With r2SCAN+rVV10, we obtain for monoclinic P21/c ZrO2 doped with 12.5% Te on the cation sites (fully relaxed, single Zr28Te4O64 SQS) an ECN of Te of 4.2, a mean Te bond length of 2.036 Å, an ECN of Zr of 6.7, a mean Zr bond length of 2.147 Å, an ECN of O of 3.3 and a mean O bond length of 2.140 Å.